Al2F3 (C2/m, monoclinic), cell parameters taken from In2F3
functional: DFT-HSE06
calculated bandgap energy: 0.65 eV

Al2NiRh (Fm-3m, cubic)
functional: DFT-PBEsol
K_0: 189 GPa

hexagonal Li3Sb, +3.6% (0001) biaxial strain, out-of-plane dimension fixed
functional: DFT-PBEsol
E_strained − E_unstrained: 12.29 meV per atom
mean in-plane normal stress in the tension-positive convention: 2.787 GPa

IrKSe2 (P-3m1, trigonal), cell parameters taken from KIrS2
functional: DFT-PBEsol
G_VRH: 41.93 GPa
Hill Young's modulus E_H: 111.9 GPa
single-crystal elastic constant C11: 175.1 GPa
single-crystal elastic constant C12: 103.3 GPa
single-crystal elastic constant C13: 81.63 GPa

NaRuO3 (R-3m)
functional: MACE-MPA-0 (machine-learned potential)
minimum optical phonon frequency ω_min at the Γ point (imaginary modes negative): -228.5 1/cm

ordered Sc0.6In0.2Ga0.2N (Imm2, orthorhombic)
functional: DFT-HSE06
mean atomic volume: 11.3 Å³/atom

Sn3Sb2Se6 (P-31m, trigonal)
functional: DFT-HSE06
remark: doubtful: it includes the strain energy of another functional's geometry
formation energy from the elements: -0.26 eV/atom

InZn8 (I4/mmm, tetragonal)
functional: DFT (LDA)
remark: doubtful
DOS near E_F (about ±0.2 eV): 0.298 states/eV per atom